Calculated properties

formula, space group, case, functional, remark, result
MgCdZn2Te4, Pm, "As substituting for Te (next to 1 Cd, 2 Mg and 1 Zn), 6.25% As", DSH, doubtful, total magnetic moment per cell 1 μ_B
beta-Ga2O3, C2/m, "Ni substituting for Ga (6-fold site), 25% Ni", HISS, -, total magnetic moment per cell 1 μ_B; largest atomic spin magnetic moment 0.857 μ_B
elpasolite-type K2LiFeF6, Fm-3m, "neutral Fe vacancy, 40-atom cell", LDA+U, -, total magnetic moment per cell 12 μ_B; largest atomic spin magnetic moment 3.588 μ_B
scheelite-type scandium vanadate, I41/a, "Se_{V} center, sublattice concentration 1/8", MS0, -, total magnetic moment per cell 0.999 μ_B; largest atomic spin magnetic moment 0.934 μ_B
scheelite-type zirconium germanate, -, "vanadium atom occupying a Ge lattice site, sublattice concentration 1/8", PBEsol, -, total magnetic moment per cell 1 μ_B; largest atomic spin magnetic moment 0.749 μ_B
Mo2STe3, P3m1, "Va_{Te}^{0} center (site 4 of 6), 36 atoms per supercell", LDA, -, total magnetic moment per cell 0.000 μ_B; largest atomic spin magnetic moment 0.000 μ_B
Mg6TiO8, Fm-3m, "Sb_{Mg} center, sublattice concentration 1/24", r2SCAN, doubtful, total magnetic moment per cell 1 μ_B
MnPt3O6, Cmmm, "Va_{O}^{0} center (3-fold site), 30 atoms per supercell", r2SCAN, "not the ground state; doubtful: the moment doesn't fit the electron count, so bands are partly filled on this k-mesh", total magnetic moment per cell 13.81 μ_B; largest atomic spin magnetic moment 4.368 μ_B
ScIn5N6, P31m, "C_{N} center (site 2 of 3), sublattice concentration 1/18", N12, -, total magnetic moment per cell 1 μ_B; largest atomic spin magnetic moment 0.362 μ_B
SnPS3, -, "Tl_{Sn} center in a sheet, Tl doping level: 16.7%", vdW-DF, doubtful, total magnetic moment per cell 0.484 μ_B; largest atomic spin magnetic moment 0.046 μ_B
calcium orthovanadate, C2/m, "K_{Ca} center (site 1 of 2), K doping level: 16.7%", BLYP, -, total magnetic moment per cell 1 μ_B; largest atomic spin magnetic moment 0.141 μ_B
chalcopyrite copper gallium sulfide, I-42d, "Se_{Ga} center, Se doping level: 10%", LDA, -, total magnetic moment per cell 1 μ_B; largest atomic spin magnetic moment 0.266 μ_B
FePd9Sn2, P4/mmm, "Va_{Pd}^{0} center (site 3 of 4), 24 atoms per supercell", HSE06, -, total magnetic moment per cell 9.229 μ_B; largest atomic spin magnetic moment 3.895 μ_B
In2Ga2PAs3, Pm, "neutral In vacancy (next to 3 As and 1 P), 32-atom cell", DD-r2SCANH, doubtful, total magnetic moment per cell 0.249 μ_B; largest atomic spin magnetic moment 0.013 μ_B
Ga3Al4As6Sb, Imm2, "Va_{Ga}^{0} center (site 2 of 3), 28 atoms per supercell", RS-DDH, doubtful, total magnetic moment per cell 0.250 μ_B; largest atomic spin magnetic moment 0.029 μ_B
Sr2SbSnAs, P-1, "Ge_{As} center, sublattice concentration 1/6", PBEsol, "doubtful: the moment doesn't fit the electron count, so bands are partly filled on this k-mesh", total magnetic moment per cell 0.670 μ_B; largest atomic spin magnetic moment 0.119 μ_B
Rb2MnSe2, Ibam, "K substituting for Rb, 1 in 12", r2SCAN, not the ground state, total magnetic moment per cell 30 μ_B; largest atomic spin magnetic moment 4.443 μ_B
MgZn3W4O16, P2, "N substituting for O (site 8 of 8), 1 in 32", Hartree-Fock, -, total magnetic moment per cell 1 μ_B; largest atomic spin magnetic moment 0.764 μ_B
strontium aluminum niobate, Fm-3m, "In_{Sr} center, sublattice concentration 1/8", r2SCAN+D3(BJ), -, total magnetic moment per cell 1 μ_B; largest atomic spin magnetic moment 0.470 μ_B
kesterite-type copper zinc germanium sulfide, -, "Se_{Cu} center (site 2 of 2), sublattice concentration 1/8", PBEsol, doubtful, total magnetic moment per cell 0.377 μ_B; largest atomic spin magnetic moment 0.077 μ_B
zirconium silicate, I41/amd, "Ag_{Zr} center, sublattice concentration 1/6", PBEsol, "doubtful: the moment doesn't fit the electron count, so bands are partly filled on this k-mesh", total magnetic moment per cell 1.125 μ_B; largest atomic spin magnetic moment 0.151 μ_B
ThTlTe2Cl, P-1, "Se_{Cl} center, sublattice concentration 1/6", B3PW91, doubtful, total magnetic moment per cell 1 μ_B
KH3Cu2S2O10, C2/m, "Va_{O}^{0} center (site 3 of 4), 36 atoms per supercell", AM05, "doubtful: the run may have ended in a false, metastable or unconverged electronic or spin state", total magnetic moment per cell 0.010 μ_B; largest atomic spin magnetic moment 0.004 μ_B
Sr2CN2F2, P-3m1, "O_{F} center, sublattice concentration 1/8", HSE06, -, total magnetic moment per cell 1 μ_B
barium metavanadate, C222, "Ge_{V} center (site 1 of 2), sublattice concentration 1/6", PBEsol, -, total magnetic moment per cell 1 μ_B; largest atomic spin magnetic moment 0.384 μ_B
gold(III) phosphate, C2/c, "Pt_{Au} center, sublattice concentration 1/6", LDA, -, total magnetic moment per cell 1 μ_B; largest atomic spin magnetic moment 0.503 μ_B
Mg3Zn3S4Se2, P3m1, "Ga_{Zn} center (site 2 of 3), sublattice concentration 1/12", PBEsol, "doubtful: the moment doesn't fit the electron count, so bands are partly filled on this k-mesh", total magnetic moment per cell 0.758 μ_B; largest atomic spin magnetic moment 0.169 μ_B
Rb2Sb2SSe3, P1, "P_{Se} center (site 1 of 3), sublattice concentration 1/12", r2SCAN+rVV10, -, total magnetic moment per cell 1 μ_B; largest atomic spin magnetic moment 0.287 μ_B
zinc sulfide, P3m1, "Zr_{Zn} center (site 1 of 8), sublattice concentration 1/24", r2SCAN, -, total magnetic moment per cell 2 μ_B; largest atomic spin magnetic moment 1.011 μ_B
nickel carbodiimide, Cmcm, "Va_{Ni}^{0} center, 32 atoms per supercell", B3LYP, doubtful, total magnetic moment per cell 0.000 μ_B
La2YLuO6, P21/c, "Ti_{Lu} center, sublattice concentration 1/4", PBEsol, -, total magnetic moment per cell 1 μ_B; largest atomic spin magnetic moment 0.595 μ_B
NbOsSb, F-43m, "Va_{Os}^{0} center, 24 atoms per supercell", r2SCAN, "doubtful: the moment doesn't fit the electron count, so bands are partly filled on this k-mesh", total magnetic moment per cell 0.892 μ_B; largest atomic spin magnetic moment 0.186 μ_B